Calculated properties

Ni3Sn-type MoRh₃ (0001)
functional: r2SCAN
work function: 5.19 eV